Computed values

Task: estimate the one-shot HSE06 on r²SCAN+rVV10 orbitals and geometries result for an unsupported 4-cation-layer HfO₂ (110) slab cleaved from the centrosymmetric orthorhombic Pbcn phase (reference cell for hkl: 4.9 × 5.7 × 5.2 Å, adsorbate loading per face: 3 H₂O per 39 Å²) (remark: this method missed its lab check; some molecules are loosely bound and turn easily; sensitive to the arrangement of H; the k-mesh can miss a band edge).
Answer: ionisation energy (from the bulk band edge, mean of both faces) 8.20 eV

Q: What does r²SCAN+SOC give for B19 RhMo (remark: not checked against measurements; the phonons aren't converged; the lattice has imaginary phonons at 295 K in one or more functionals)?
A: The product ρλ of resistivity and mean free path (constant mean free path, along a) is 7.05 ×10⁻¹⁶ Ω m², the product ρλ of resistivity and mean free path (constant mean free path, along b) is 5.28 ×10⁻¹⁶ Ω m², the product ρλ of resistivity and mean free path (constant mean free path, along c) is 7.52 ×10⁻¹⁶ Ω m² and the product ρλ of resistivity and mean free path (constant mean free path, averaged over directions) is 6.46 ×10⁻¹⁶ Ω m².

Q: What does HSE06 (relaxed in HSE06) + transition-state theory with r²SCAN prefactors give for interstitial H in amorphous In-Ga-Zn oxide (In:Ga:Zn = 1:3:6) (154-atom sample no. 2) (remark: a learned potential made the glass; the activation energy is too high, to judge by measurements)?
A: The log10 of the defect's diffusivity in cm²/s (at 100 °C, Fermi level at the conduction band minimum, with trapping at charge -1) is -18.1, the log10 of the defect's diffusivity in cm²/s (at 200 °C, Fermi level at the conduction band minimum, with trapping at charge -1) is -14.4, the log10 of the defect's diffusivity in cm²/s (at 300 °C, Fermi level at the conduction band minimum, with trapping at charge -1) is -12.0 and the log10 of the defect's diffusivity in cm²/s (at 400 °C, Fermi level at the conduction band minimum, with trapping at charge -1) is -10.3.

Q: What does ωB97M-V/SMD//B3LYP-D4 give for the aqueous cleavage of the Si-Si bond of SiH2(OH)-SiH2CH3 (a cluster model of carbon-doped silicon) by HF (microsolvated by 3 extra waters, 1 mol/L etchant, associative route) (remark: this method missed its lab check; in ωB97M-V/SMD it lies below a neighboring minimum, so is no barrier from that side)?
A: The Gibbs energy of the first transition state relative to the separated reactants (Si-F forms and 2 H transfers, 25 °C) is 57.4 kJ/mol.

Q: What does PBEsol on HSE06 geometries give for a Si dangling bond (backed by three Si, a model of the Pb1 centre) (charge +1; 1.4 Å into the Si from the interface; nearest its centre are Si at 0.0 Å, Si at 2.3 Å and Si at 2.3 Å) in a stack of SiO2 on Si(001) under 1.5% biaxial tension (remark: atoms' shifts narrowly missed their lab check; one small model of the interface)?
A: The initial-state O 1s binding-energy shift caused by the defect (one atom 3.9 Å from the defect's centre) is 0.35 eV.

Q: What does ωB97M-V//ωB97X-D3(BJ) give for the gas-phase dissociation C6F12O⁻ → CF3CFC(O)CF(CF3)2 + F⁻ (parent molecule: perfluoro(2-methyl-3-pentanone)) (remark: not checked against measurements)?
A: The dissociation energy at 0 K is 2.88 eV.

Task: estimate the transition-state theory on r²SCAN+rVV10 result for the reaction Hf(MeCp)2Me(OMe) → Hf(MeCp)2(OMe)* + Me* (Hf(MeCp)2Me(OMe) = methoxo(methyl)bis(methylcyclopentadienyl)hafnium) at a full inhibitor layer of aniline (bound by aniline → C6H6N* + ½ H2; 5.4 per nm²), less one molecule per cell, on bare (111) face of copper (surface cell area 1.48 nm², p = 10 Pa) (remark: not checked against measurements; a lower path may exist; a surface atom is drawn up, over an unknown barrier; from a constrained structure, not a true saddle; with estimated vibrations).
Answer: log10 of the prefactor of the reaction from the adsorbed state in s⁻¹ (250 °C) 11.6 and log10 of the rate constant of the reaction from the adsorbed state in s⁻¹ (250 °C) -11.2

Task: estimate the r²SCAN+rVV10 result for Li_W in tungstenite (WS₂) (space group P6₃/mmc) (remark: the spin is unsure).
Answer: unpaired electrons (charge 0) 1 and local moment on the Li atom (charge 0, in its PAW sphere) 0.00 μB

Q: What does r²SCAN+rVV10//rev-vdW-DF2 give for the elementary step RuCl₂(CO)₂* + * → RuCl₂(CO)* + CO* on Al-terminated RuAl(100) (remark: this method puts whole depositions too far uphill)?
A: The reaction energy (each species adsorbed separately) is 0.96 eV.

Task: estimate the r2SCAN result for the (Au_Mo–v_Mo) defect complex in Mo (lowest-energy state along the hop path) (remark: the same calculation in PBEsol missed its lab check).
Answer: lowest principal value of the elastic dipole (positive if it expands the crystal) -10.9 eV, middle principal value of the elastic dipole (positive if it expands the crystal) -7.0 eV and highest principal value of the elastic dipole (positive if it expands the crystal) -7.0 eV

Task: estimate the PBEsol on HSE06 geometries result for the (v_Al–Hᵢ) defect complex in alpha-Al₂O₃ (space group R3̄c) (charge -1, spin 1/2, about C1 symmetry, nucleus: Al with 6 O at 1.84 to 1.99 Å, 1.87 Å from the atom with the most spin).
Answer: quadrupole coupling eQVzz/h of ²⁷Al -1.81 MHz and net spin on the atom (in its Voronoi cell) -0.002 electrons

Q: What does optB88-vdW//r²SCAN+rVV10 give for the reaction O-H* + MoCl5 → O-MoCl4* + HCl at a full inhibitor layer of acetic acid (bound by AcOH + OH* → C2H3O2* + H2O; 3.4 per nm²), less one molecule per cell, on amorphous SiO2 with 4.1 OH per nm² (1.45 nm² cell) (remark: not checked against measurements; one patch of a glass that a learned potential made; the slab has a lower form)?
A: The transition-state energy (relative to the separated reactants) is 0.01 eV, the activation barrier (from the adsorbed state) is 1.15 eV, the shift of the transition-state energy by the inhibitor (inhibited less uninhibited surface, each at its best site) is 0.63 eV, the reaction energy (from the separated reactants to the adsorbed products) is -0.60 eV and the reaction energy (from the separated reactants to the separated products) is -0.33 eV.

Q: What does r2SCAN give for the (N_O–Hᵢ) defect complex in β-Ga₂O₃ (0 charge state, on the oxygen site with 3 gallium neighbors between 1.84 and 1.94 Å) (remark: such values missed their lab check)?
A: The initial-state O 1s binding-energy shift from the perfect crystal (one atom 2.2 Å from the defect's centre) is 0.30 eV, the initial-state O 1s binding-energy shift from the perfect crystal (mean over 4 atoms 2.7 Å from the defect's centre) is -0.07 eV, the initial-state O 1s binding-energy shift from the perfect crystal (one atom 3.1 Å from the defect's centre) is -0.06 eV, the initial-state O 1s binding-energy shift from the perfect crystal (mean over 2 atoms 3.2 Å from the defect's centre) is -0.01 eV and the initial-state O 1s binding-energy shift from the perfect crystal (one atom 3.6 Å from the defect's centre) is 0.09 eV.

Q: What does HSE06 on r²SCAN geometries give for an O atom (bonded to 1 Ga and 2 Zn; 2.52 Å from the defect) at an O vacancy holding one H (charge +1; as H on metal; the missing O was bonded to 2 Ga and 1 Zn; nearest metals Zn at 1.9 Å, Ga at 2.1 Å, Ga at 2.2 Å, Ga at 3.2 Å and Zn at 3.2 Å) in a-GaZnO (Ga:Zn = 1:1) (remark: such values missed their lab check; a learned potential made the glass)?
A: The quadrupole coupling C_Q of ¹⁷O is 4.93 MHz.

Task: estimate the r2SCAN result for an O atom (bonded to 1 Ga and 2 Zn; 3.17 Å from the defect) at an O vacancy holding one H (charge -1; as H on metal; the missing O was bonded to 3 Ga; nearest metals Ga at 1.9 Å, Ga at 1.9 Å, Ga at 2.3 Å, Zn at 3.2 Å and Ga at 3.3 Å) in a-GaZnO (Ga:Zn = 2:1) (remark: such values missed their lab check; a learned potential made the glass; metals trap two of the electrons, and in HSE06 such forms are almost never as stable as charge +1).
Answer: quadrupole coupling C_Q of ¹⁷O -4.05 MHz and field-gradient asymmetry η 0.56

Task: estimate the HSE06 on r²SCAN geometries result for an O atom (bonded to 2 In and 1 Ga at 1.90 to 2.12 Å) in low-density amorphous InGaZnO₄ (5.24 g/cm³) (quenched sample no. 4, free of defects) (remark: such values missed their lab check; a learned potential made the glass).
Answer: quadrupole coupling C_Q of ¹⁷O 3.71 MHz

Task: estimate the PBEsol ΔSCF on r²SCAN+rVV10 geometries result for a C atom (in C9H24HfN3; bonded to 2 H, N and C; one of 3 alike) of the adsorbed product of the step Hf(NEtMe)4 → Hf(NEtMe)3* + NEtMe* on bare TiN(100) (coverage 0.86 per nm²) (remark: not checked against measurements; the product may have lower forms; the hole is probably overscreened in this small cell).
Answer: core-level C 1s binding-energy shift (relative to C bonded to 2 H, N and C in gaseous Hf(NEtMe)4, after adding the adsorbate-free surface's work function) -1.38 eV

Task: estimate the r²SCAN+rVV10 result for one He atom on free-standing pristine monolayer 1H-WSe2 (at the transition state for passing through) (remark: the top may be in a higher spin state).
Answer: calculated gap between the filled and empty levels at Γ (in a periodic sheet of 81 atoms) 0.88 eV

Q: What does HSE06-D3(BJ)//r²SCAN+rVV10 give for the reaction Zr(acac)2* + Hacac(g) → Zr(acac)3* + H* (on O) at a top Zr atom (originally bonded to 6 O) on ZrO₂(1̄11) (monoclinic phase, bare surface) (1.33 nm^2 surface supercell) (remark: not checked against measurements; a state may be metastable; crowded by its periodic images; the last uptake includes an O atom's return to its site)?
A: The reaction energy of the ligand's uptake is -0.34 eV.

Task: estimate the PBEsol result for the Σ35 (513)[11-2] symmetric tilt grain boundary in rock-salt MgO (remark: not checked against measurements).
Answer: grain boundary energy 2.325 J/m²

Task: estimate the r²SCAN + one-dimensional multiphonon theory with HSE06 coupling result for Pd_Si in 4H-SiC (Si_h site, net magnetic moment 0 μB when the charge is +2 and 1 μB when it is +1) (remark: other routes probably dominate; such values missed their lab check badly, and real capture can be far faster).
Answer: direct multiphonon capture cross-section at 300 K (hole capture at charge +1) 1.1e-20 cm²

Task: estimate the optB88-vdW//rev-vdW-DF2 result for the reaction cyclo[CCCH2CHCCHCHCH2]* → cyclo[CCCH2CHCCCHCH2]* + H* on Rh(211) (remark: not checked against measurements).
Answer: reaction energy (each species adsorbed separately) -0.30 eV

Q: What does r2SCAN give for Pd/Si-terminated Fe2P-type Pd2Si(0001) under a thin melt-quenched TiN layer (layer of 44 atoms per nm², mean of 2 samples, cut with its top layer 1.75 Å above the next (Pd/Si) layer, termination variant 1, 145 Å² surface cell) (remark: not checked against measurements; a learned potential made the layer; so thin a layer can crystallize, which makes the result depend on the cell)?
A: The fraction of reflected electrons that keep their in-plane wavevector is 0.40 and the fraction of electrons reflected into another band is 0.50.

Task: estimate the rev-vdW-DF2 result for the bond scission of adsorbed CH₃NCH that gives CH₃NC* and H* on ruthenium (0001).
Answer: C-H distance in the transition state (breaking bond) 1.48 Å, magnitude of the transition state's imaginary frequency (rigid slab) 712 cm-1, net Bader charge on the adsorbate in the transition state -0.53 e and zero-point correction to the forward barrier -0.16 eV

Q: What does r²SCAN+rVV10//rev-vdW-DF2 give for AlCl₃F* → AlCl₂F* + Cl* on Al/Ir-terminated IrAl(110) (remark: this method puts whole depositions too far uphill)?
A: The reaction energy (each species adsorbed separately) is -0.44 eV.

Task: estimate the DD-PBE0 on r²SCAN+rVV10 geometries result for the perovskite phase of BaZrO₃ ((001) film at +1% biaxial strain, space group Fmmm) (remark: not checked against measurements; its symmetry isn't settled).
Answer: calculated band gap 4.98 eV

Q: What does LDA give for an anatase TiO₂ supercell of 8 formula units with 2 Ti replaced by Al and 1 O vacancy (lowest arrangement found, (101) film at 0% biaxial strain, space group P-1, the ideal anatase cell's axes, single domain at 0 K and fixed strain) (remark: the same calculation in r2SCAN+rVV10 missed its lab check; the anatase cell is partly reconstructed; for one orientation of the dopants; its symmetry isn't settled)?
A: The permittivity between fields of ±1 MV/cm (normal to the film) is 16.2, the polarization induced by 1 MV/cm (normal to the film) is 1.35 μC/cm² and the energy density stored at 1 MV/cm (normal to the film) is 0.68 J/cm³.

Q: What does r2SCAN give for InNi₂La (space group Pmma) (cell setting with b < a < c)?
A: The lattice constant a is 5.267 Å, the lattice constant b is 4.107 Å and the lattice constant c is 7.158 Å.

Task: estimate the PW6B95-D3(BJ)//ωB97X-D3(BJ) result for an intermediate of the gas-phase oxidative addition Pt(CH3)2 + SiH2Cl2 → Pt(SiH2Cl)(CH3)2Cl (singlet, with both the old and the new bonds) (remark: not checked against measurements).
Answer: enthalpy at 298 K relative to the separated reactants -100.7 kJ/mol

Task: estimate the RPBE on rescaled r²SCAN geometries result for the O-S pair (interstitial O and S off-centre on a vacant Al site) in Al (space group Fm-3m) (108-site supercell, 3.01 Å apart, sharing 2 host neighbours, O beside 4 Al, S beside 5 Al) (remark: not checked against measurements; takes r2SCAN's k-mesh correction, which is too large for this functional; may include binding to the vacancy beside S).
Answer: binding energy (positive if they attract) 0.273 eV

Task: estimate the HSE06+rVV10 on r²SCAN+rVV10 geometries result for one Pd atom on free-standing graphene with a divacancy whose 4 rim atoms are replaced by N and O in turn (remark: not checked against measurements; may not be converged; a trap on the path costs more to leave; leaving the opening costs more).
Answer: barrier to pass through the sheet from where it lands 0.05 eV

Q: What does HISS give for interstitial H near the interface of amorphous HfO2 on amorphous In3GaZn2O8 (0.8 Å into the amorphous In3GaZn2O8 from interface 2, bonded to 1 O at charge +1, bonded to 1 In at charge -1, Fermi level at the VBM of amorphous In3GaZn2O8, against H2 molecules) (remark: one site in one model; not checked against measurements)?
A: The formation energy (charge +1) is -3.50 eV and the formation energy (charge -1) is 4.73 eV.